Simulation summary

compound & space group & system & method & remark & energy of substitution [eV] \\
\hline
Ba2OI2 & #72 & substitutional Cl on the O site (Cl_O), 1 of 10 replaced & LDA & - & 2.30 \\
NbTa2C2Si & #107 & substitutional Ti on the Nb site (Ti_Nb), 1 of 5 replaced & PET-MAD-S 1.6 (machine-learned potential) & - & -0.70 \\
GeSi5 & #12 & substitutional As on the Si site (As_Si) (site 2 of 5), 1 of 30 replaced & PBEsol & doubtful & 0.26 \\
CuSn3O4 & #99 & substitutional In on the Cu site (In_Cu), 1 of 4 replaced & AM05 & doubtful: it includes the strain energy of another functional's geometry & -1.40 \\